DFT results

PBE run on Au2In4AgSn3 (space group Amm2, No. 38) (remark: doubtful: it includes the strain energy of another functional's geometry) finished: E_mix (ref. AuIn2Sn2 and AuIn2Ag2, both Fmm2) = 24.29 meV per atom